First-principles data

DFT-r2SCAN predicts that intermetallic RhCo [R-3m, no. 166] has an average DOS within approximately ±0.4 eV of the Fermi level of 1.003 states/eV per atom, a spin polarisation near the Fermi level of -53.93 % and a largest single-site spin moment (m_max) of 2.121 μ_B.